First-principles data

S₂Se₄TiZr₂ [P3m1, no. 156], biaxially strained by +2% in the (0001) plane by HSE06+D3(BJ) → calculated minimum vertical band gap 0.954 eV
Sb4SSeTe4, sheet, +2% uniaxial strain along a shortest lattice vector, other dimensions held by CHGNet 0.3.0 (machine-learned potential) → strain energy per atom 0.465 meV/atom, 2D uniaxial stress σ (positive in tension) 0.238 N/m